Simulation summary

crystal, symmetry, functional, remark, result
P-31m PbSb2O6(10-11) on R-3m MgB9N(10-11), -, r²SCAN+rVV10, -, work of separation 2.85 J/m^2; smallest cross-interface atomic separation 1.44 angstrom; interface dipole 0.256 eV
SrF₂(111) (Fm3̄m)/Mg₂Sn(111) (Fm3̄m) junction, -, r²SCAN+rVV10 with HSE06 band edges, -, valence band discontinuity ΔEv (positive if higher in SrF₂) -7.53 eV; conduction band discontinuity ΔEc (positive if higher in SrF₂) 1.50 eV
GaN channel with an Al₀.₆Ta₀.₄O₁.₉ dielectric, -, dielectric-dependent PBE0, a learned potential made the glass, theoretical insulator band gap 6.49 eV
LuBO₃, P3₁, a fit to the RPA's screening (on r²SCAN's bands), -, inverse range of the dielectric screening 1.50 Å⁻¹